{"formula": "Fe₂Pt₈CoNi₅", "sg": "I4̄2m", "xc": "GGA-PBE", "calculated bandgap energy [eV]": 0.00}
{"formula": "germanium monosulfide", "case": "two-dimensional (2D) nanosheet", "xc": "DFT-LDA", "calculated bandgap energy [eV]": 1.24}
{"formula": "ZrSeTe", "sg": "P3m1", "case": "two-dimensional (2D) nanosheet, 2 layers thick", "xc": "GGA-PBE", "calculated bandgap energy [eV]": 0.00}
{"formula": "CaAl₂PbSi(112̄0) surface", "sg": "P3m1", "case": "8.7 Å thin film", "xc": "DFT-LDA", "calculated bandgap energy [eV]": 0.24}